With rev-vdW-DF2 with spin-orbit coupling, we obtain for an AbA/BcB/CaC/AbA/CaC/AbA-stacked 6-layer WSe₂ (sites lettered from the bottom, anions in capitals) (remark: not checked against measurements) a VBM weight on layer 6 from the bottom of 6 %, an E_CBM at wave vector 0.56 × ΓK w.r.t. the vacuum above the top surface of -4.200 eV, a fraction of the CBM probability density in layer 1 from the bottom of 24 %, a fraction of the CBM probability density in layer 2 from the bottom of 35 %, a fraction of the CBM probability density in layer 3 from the bottom of 23 % and a fraction of the CBM probability density in layer 4 from the bottom of 10 %.

Calculations on a 6-layer stack of BN in Ab Ca Ab Bc Ca Ab stacking (sites lettered from the bottom, anions in capitals) with rev-vdW-DF2 with spin-orbit coupling (remark: not checked against measurements) yield a VBM weight on layer 6 from the bottom of 0.00 %, an E_CBM at M w.r.t. the vacuum above the top surface of -1.606 eV, a fraction of the CBM probability density in layer 1 from the bottom of 0.00 %, a fraction of the CBM probability density in layer 2 from the bottom of 1 %, a fraction of the CBM probability density in layer 3 from the bottom of 6 % and a fraction of the CBM probability density in layer 4 from the bottom of 21 %.